DFT results

Compound	Case	Theory	Remark	log10 of the fraction of gas-phase collisions with the surface that lead to reaction at 300 °C
the reaction Co(iPr-amd)2* → Co(CH3CH(CH3)NC(CH3)NC(CH3)CH3)(iPr-amd)* + H* on Co/Si-terminated CoSi(100) precovered with 14.1 Si per nm²	1.56 nm² cell, iPr-amd: N,N'-diisopropylacetamidinate	harmonic transition-state theory on RPBE//rev-vdW-DF2	the surface itself rearranges; DFT didn't follow the whole path; may be too fast, as any rise to the separated fragments isn't counted; may be bound too weakly, as this method favours another spin	-31.5